DFT results

compound	symmetry	case	theory	substitution energy [eV]
TlSe-type InGaTe2	I4/mcm	Cd substituting for In, 1 in 8	SevenNet-l3i5 (machine-learned potential)	0.38